DFT results

compound & space group & system & method & result \\
\hline
ordered Ta$_{1.5}$Nb$_{0.5}$Se$_{1.5}$S$_{1.5}$ & Pm & - & PET-OMat-S (machine-learned potential) & shear modulus (Hill average) 42.33 GPa; Young's modulus (Hill average) 107.6 GPa; highest zone-centre vibration of the computed cell 387.0 cm⁻¹; energy of mixing from Nb4Se3S3 and Ta4Se3S3 in the Pm structure -5.101 meV/atom; Poisson's ratio (Hill average) 0.271; longitudinal speed of sound in a polycrystal 4.035 km/s \\
AgClHgS & Pmma & - & BEEF-vdW & bulk modulus 20 GPa \\
ordered Cd$_{0.75}$Zn$_{0.25}$S$_{0.25}$Se$_{0.75}$ & Pm & - & r2SCAN+D4 & computed widest gap near the Fermi level 1.152 eV; computed gap between filled and empty levels 1.152 eV \\
InPtY$_{2}$ & P4/mmm & (110) slab, 10.0 Å thick layer & rMS-RPBEl & density of states within about 0.2 eV of the Fermi level 0.611 states/eV per atom \\